Q: What does DFT-HSE06 give for Cd substituting for Ti in L12 TiAl3 (Pm-3m) (11.1% Cd)?
A: The density of states N(E) averaged over approximately E_F ± 0.4 eV is 0.371 states/eV per atom.

Q: What does DFT-r2SCAN give for a (0001) film of TaCo2Ni (about 12 Å thick (on the ordered crystal's own axes), with Ru for the outermost Co)?
A: The work function Φ is 5.28 eV.

Q: What does r²SCANh give for Sr2BN2F (Pnma)?
A: The computed largest E_g near the Fermi energy is 3.712 eV and the computed E_LUMO − E_HOMO is 3.712 eV.

Task: estimate the r²SCAN+rVV10 result for Ta2Ru3Al (P4/mmm).
Answer: density of states N(E) averaged over approximately E_F ± 0.2 eV 0.747 states/eV per atom